DFT results

O7Sr2Ta2 (Cmc2_1) | r2SCAN | electron effective mass 0.75 m_e
KYS2 (P63/mmc) | HSE06 | electron effective mass 0.58 m_e
monoclinic Ge2In2O7, +4.5% [001]/[010] shear strain | HSE06 | electron effective mass 0.28 m_e
HfO5SeZr (Pm), -1% axial strain in the [010] direction | HSE06+D3 (remark: doubtful: the differences between the cells may be largely numerical noise or rounding) | electron effective mass 0.57 m_e
B2GaP2Sb (P3m1) | MS2 | electron effective mass 0.33 m_e
SnGeSc4Te8 (R3m) | PBEsol | electron effective mass 0.77 m_e
Cd2S3SeZn2 (P3m1) | PBEsol | electron effective mass 0.12 m_e
CS2 (Cmce) | LDA (remark: doubtful: it relaxed to a cell whose proportions differ from the given one's by over 8%) | electron effective mass 0.61 m_e
Ba3Y4O9 (R3), +1% biaxial strain in the (10-10) plane | PBEsol | electron effective mass 0.52 m_e
BaCa2S8Sr (P422) | PBEsol+D3(BJ) (remark: doubtful) | electron effective mass 0.54 m_e
C6H4Br2O2S (Pc), biaxially strained by +1% in the (001) plane | rVV10 (remark: doubtful) | electron effective mass 0.93 m_e
AuCNO (Cmcm), at p = 8 GPa | GLLB-SC | electron effective mass 1.09 m_e
Zn5SeTe4 (I-4m2) | LDA | electron effective mass 0.07 m_e
CuN2P (I-42d), biaxially strained by -0.8% in the (100) plane | HSE06 | electron effective mass 0.38 m_e
Ag2F6Pt (P-3m1) | rev-vdW-DF2 | electron effective mass 1.25 m_e
O4PSc (Cmcm) | HSE06 | electron effective mass 1.22 m_e